Calculated properties

An O atom (neighbours Ga at 1.92 Å (which has 4 O), Ga at 1.97 Å (5 O), Ga at 1.98 Å (4 O), In at 2.43 Å (6 O)) in amorphous indium gallium zinc oxide with an atomic ratio of In:Ga:Zn = 2:3:1 (defect-free, melt-quenched sample 6, broadened by 1 eV, energy scale aligned to the experimental peak of ZnO) was studied in r²SCAN with half a core hole (remark: not checked against measurements; a learned potential made the glass), where its O K-edge absorption intensity at the top of peak 1 of 2 (as a cross section) equals 1.37 Mb and its O K-edge absorption cross section at the 2nd of 2 peaks equals 1.25 Mb. An O atom (neighbours Ga at 1.86 Å (which has 4 O), Ga at 1.91 Å (4 O), Zn at 2.05 Å (4 O), Zn at 2.05 Å (4 O); 3.43 Å from the defect) at an O vacancy (charge +2; the missing O was bonded to 1 Ga and 2 Zn; nearest metals Zn at 2.5 Å, Zn at 2.5 Å, Ga at 2.9 Å, Ga at 3.1 Å and Ga at 3.4 Å) in non-crystalline Ga-Zn oxide of metal composition Ga:Zn = 1:2 (smeared by 1 eV, energy axis anchored to the peak position measured for ZnO) was studied in r²SCAN with half a core hole (remark: not checked against measurements; a learned potential made the glass; includes a lasting rearrangement of the glass), where its O K-edge absorption intensity at the top of peak 1 of 2 (as a cross section) equals 1.01 Mb and its O K-edge absorption cross section at the 2nd of 2 peaks equals 1.33 Mb. Within LAK with a full core hole on r²SCAN geometries, an O atom (of a hydroxyl; neighbours Ga at 1.90 Å (which has 4 O), In at 2.21 Å (6 O); H at 0.976 Å; 0.98 Å from the defect) at interstitial H (charge +1; as a hydroxyl; nearest metals Ga at 2.4 Å, Ga at 2.7 Å, In at 2.8 Å, Ga at 3.1 Å and Ga at 3.4 Å) in amorphous indium gallium zinc oxide with an atomic ratio of In:Ga:Zn = 3:2:1 (smeared by 1 eV, energy axis anchored to the peak position measured for ZnO) (remark: not checked against measurements; a learned potential made the glass) is found to have an O K-edge absorption intensity at the top of peak 1 of 2 (as a cross section) of 1.53 Mb and an O K-edge absorption cross section at the 2nd of 2 peaks of 1.07 Mb. Within LAK with a full core hole on r²SCAN geometries, an O atom (of a hydroxyl; neighbours Zn at 2.07 Å (which has 4 O), Zn at 2.07 Å (4 O), Zn at 2.07 Å (4 O); H at 0.987 Å; 0.99 Å from the defect) at interstitial H (charge +1; as a hydroxyl; nearest metals Zn at 2.3 Å, Zn at 2.3 Å, Zn at 2.6 Å, Zn at 2.9 Å and In at 3.0 Å) in non-crystalline In-Zn oxide of metal composition In:Zn = 1:1 (smeared by 1 eV, energy axis anchored to the peak position measured for ZnO) (remark: not checked against measurements; a learned potential made the glass) is found to have an O K-edge absorption intensity at the top of peak 1 of 2 (as a cross section) of 1.55 Mb and an O K-edge absorption cross section at the 2nd of 2 peaks of 0.45 Mb. Within LAK with a full core hole on r²SCAN geometries, an O atom (neighbours Ga at 1.83 Å (which has 4 O), Ga at 1.89 Å (4 O), Zn at 2.18 Å (5 O), In at 2.50 Å (6 O); 3.86 Å from the defect) at an O vacancy (charge +2; the missing O was bonded to 3 Ga; nearest metals Ga at 1.9 Å, Ga at 2.1 Å, Ga at 2.4 Å, Ga at 3.3 Å and Ga at 3.3 Å) in amorphous indium gallium zinc oxide with an atomic ratio of In:Ga:Zn = 1:3:2 (smeared by 1 eV, energy axis anchored to the peak position measured for ZnO) (remark: not checked against measurements; a learned potential made the glass; includes a lasting rearrangement of the glass) is found to have an O K-edge absorption intensity at the top of peak 1 of 3 (as a cross section) of 1.12 Mb, an O K-edge absorption cross section at the 2nd of 3 peaks of 0.89 Mb and a σ_abs at the 3rd of 3 O K-edge peaks of 0.67 Mb. Within LAK with a full core hole on r²SCAN geometries, an O atom (neighbours Zn at 1.95 Å (which has 3 O), Zn at 1.95 Å (4 O), In at 2.08 Å (5 O); 3.38 Å from the defect) at an O vacancy (charge 0; the missing O was bonded to 1 In, 1 Ga and 2 Zn; nearest metals In at 1.9 Å, Zn at 2.0 Å, Zn at 2.2 Å, Ga at 2.3 Å and Zn at 3.6 Å) in amorphous InGaZnO4 of low density (5.53 g/cm³) (1 eV broadening, energy scale calibrated to ZnO's measured peak) (remark: not checked against measurements; a learned potential made the glass) is found to have an O K-edge absorption intensity at the top of peak 1 of 3 (as a cross section) of 0.73 Mb, an O K-edge absorption cross section at the 2nd of 3 peaks of 0.85 Mb and a σ_abs at the 3rd of 3 O K-edge peaks of 0.37 Mb. An O atom (neighbours Ga at 1.89 Å (which has 4 O), Ga at 1.93 Å (4 O), Ga at 1.98 Å (4 O); 2.02 Å from the defect) at an O vacancy (charge +2; the missing O was bonded to 3 Ga; nearest metals Ga at 2.3 Å, Ga at 2.3 Å, Ga at 2.5 Å, Ga at 3.1 Å and Ga at 3.1 Å) in amorphous Ga2O3 (1 eV broadening, energy scale calibrated to ZnO's measured peak) was studied in r²SCAN with half a core hole (remark: not checked against measurements; a learned potential made the glass), where its O K-edge absorption intensity at the top of peak 1 of 3 (as a cross section) equals 1.20 Mb, its O K-edge absorption cross section at the 2nd of 3 peaks equals 1.35 Mb and its σ_abs at the 3rd of 3 O K-edge peaks equals 0.50 Mb. Within r²SCAN with half a core hole, the mean spectrum of 64 random O atoms in amorphous indium gallium zinc oxide with an atomic ratio of In:Ga:Zn = 3:1:1 (1 eV-broadened spectrum of the pristine material, energy-calibrated to the exp. ZnO peak) (remark: not checked against measurements; a learned potential made the glass) is found to have an O K-edge absorption intensity at the top of peak 1 of 2 (as a cross section) of 0.93 Mb and an O K-edge absorption cross section at the 2nd of 2 peaks of 0.90 Mb.